Simulation summary

Compound & Space group & Method & Remark & Energy of mixing from CaNb2O6 and CaSb2O6 in the C2/m structure [meV/atom] \\
\hline
CaNbSbO$_{6}$ & Cm, monoclinic & DFT-HSE06 & doubtful: it includes the strain energy of another functional's geometry & 22.15 \\